{"formula": "ordered Hf0.5Zr0.5O2", "sg": "Cmmm", "case": "beryllium replacing hafnium (Be_Hf), with the pure elements as reservoirs", "xc": "HSE06", "remark": "a hybrid suits this metal reservoir poorly; not checked against measurements", "formation energy for E_F in the middle of the band gap [eV]": 5.99, "lowest-formation-energy charge state at midgap [e]": -2, "ΔE_f(q = -2) with the Fermi energy at the VBM [eV]": 11.35}
{"formula": "gas-phase dissociative ionization e⁻ + WO2(NEt2)2 → WO2(NEt2) + NEt2⁺ (rearranged) + 2 e⁻", "xc": "PBE0-D3(BJ)//ωB97X-D3(BJ)", "remark": "not checked against measurements", "thermodynamic threshold energy at 0 K [eV]": 8.97}